Calculated properties

V2Ru5As [Pbam, No. 55] was studied in DFT (r2SCAN), where its average volume per atom equals 13.4 Å3/atom.
Within DFT (r2SCAN), SrCu12 [I4/mmm, No. 139] is found to have an average volume per atom of 13.4 Å3/atom.
Within DFT (r2SCAN), ZrTi3Ru4 [Pmmm] is found to have an average volume per atom of 15.2 Å3/atom.
Within r²SCAN+U, Cu2RhO2(SeO4) [C2/c, No. 15] is found to have an average volume per atom of 11.1 Å3/atom.
Ca5Sn2P6 [Pbam] was studied in DFT (r2SCAN), where its average volume per atom equals 23.9 Å3/atom.
HfTiNbAu [P4mm, No. 99] was studied in DFT (r2SCAN), where its average volume per atom equals 18.3 Å3/atom.
Within r²SCAN+rVV10, Ag2TiV2Te6 [C2/m, No. 12] is found to have an average volume per atom of 25.6 Å3/atom.
WRh [P4/mmm] was studied in DFT (r2SCAN), where its average volume per atom equals 14.6 Å3/atom.